First-principles data

Crystal	Space group	Case	Theory	Remark	Total magnetic moment per cell [Bohr magnetons]	Maximum local spin moment [Bohr magnetons]
n = 2 Ruddlesden–Popper Sr3Ti2O7	-	La_Sr (12-fold site), substituted fraction x = 1/12	PBEsol+U	doubtful: the moment doesn't fit the electron count, so bands are partly filled on this k-mesh	0.556	0.068
rhombohedral LuAl3O6	R3	Hg_Al (site 1 of 3), substituted fraction x = 1/12	DFT-r2SCAN	-	1	0.134